DFT results

Task: estimate the r²SCAN+rVV10 result for Hg₂SiTe₄ [I4̄, #82].
Answer: bulk elastic modulus 34 GPa

Task: estimate the r2SCAN meta-GGA result for W₃Ge [Pm3̄n, #223].
Answer: atomic volume 15.3 Å³ per atom

Q: What does r²SCAN+rVV10 give for Sc₃SiB₅ [P3̄m1, #164]?
A: The ΔE_f is -0.76 eV atom⁻¹.

Q: What does r2SCAN meta-GGA give for Tc₂Ru₃C [P6̄m2, #187]?
A: The bulk elastic modulus is 342 GPa.

Q: What does r2SCAN meta-GGA give for Na2TaWO6 [R32]?
A: The room-temperature resistivity is 25.0 micro-ohm cm.

Q: What does r²SCAN, from the Fermi surface give for Ta₇Nb₁₁Te₂₄ [Pm, #6]?
A: The average Drude plasma frequency is 1.74 eV.

Task: estimate the r2SCAN meta-GGA result for Sc₈Zn₃B₁₂ [Imm2, #44].
Answer: shear modulus 120 GPa and elastic modulus 281 GPa

Q: What does r²SCAN+rVV10 with independent particles and HSE06's gap, where absorption reaches 1 per μm give for Cd₂AsI [Pmn2₁, #31]?
A: The photon energy at α = 1 × 10⁴ cm⁻¹ is 0.55 eV.

Q: What does HSE06 hybrid DFT give for B₄AsP₃ [Pmn2₁, #31]?
A: The computed energy gap is 1.68 eV.

Q: What does strained cells' stresses (r²SCAN) give for stannite-type Cu₂HgSiTe₄ (temperature: 600, bands: hse06, carriers: holes, doping: 19)?
A: The AMSET input longitudinal modulus is 95 GPa.

Q: What does r²SCAN+U give for Cu₂MnSnO₄ [P2/m, #10]?
A: The largest atom-resolved magnetic moment is 4.26 μB, the magnetization is 0.00 T and the energetic preference for ferromagnetism over the lowest-lying alternative ordering is -5 meV per magnetic atom.

Q: What does HSE06 hybrid DFT give for cubic LiI?
A: The computed E_g^dir is 5.35 eV.
As measured, it has a band gap of 5.9 eV.